Computed values

[DFT (r2SCAN)] YRh2CuB (#123): calculated band gap = 0.00 eV
[DFT (r2SCAN)] PdPtAgIn (#216): reflectivity (450 nm) = 49 %, reflectivity (550 nm) = 57 %, reflectivity (633 nm) = 61 %, reflectivity (650 nm) = 62 %
[r2SCAN+rVV10] Rb2TaBr4F2 (C2/m): average volume per atom = 28.7 Å3/atom
[r2SCAN+rVV10] Na2GaAlTe4 (#82): avg. Bader charge (Na) = 0.85 e, avg. Bader charge (Ga) = 0.75 e, avg. Bader charge (Al) = 2.02 e, avg. Bader charge (Te) = -1.12 e
[DFT (r2SCAN)] Sc2ZnSn (#123): N(E_F) including spin-orbit coupling = 0.57 per eV per atom
[DFT (r2SCAN)] Sr5In2N4 (#64): avg. Bader charge (Sr) = 1.37 e, avg. Bader charge (In) = 0.30 e, avg. Bader charge (N) = -1.82 e
[r2SCAN+rVV10] RbAgAuCl6 (#1): average volume per atom = 28.0 Å3/atom
[hybrid DFT (HSE06)] KIn2GaBr4 (P2/m): calculated band gap = 2.11 eV